Computed values

With DFT-PBEsol, we obtain for zircon-type ZrSiO4 a formation energy of -3.20 eV per atom. In the lab, ZrSiO4 (I41/amd) shows a formation enthalpy of -2033.4 kJ/mol (zircon, 298 K).